DFT results

orthorhombic cesium tetrahydroaluminate by r²SCAN → hole effective mass along the b axis 3.5 m_0, hole effective mass along the c axis 6.5 m_0, a-axis hole mass mh,a 8.1 m_0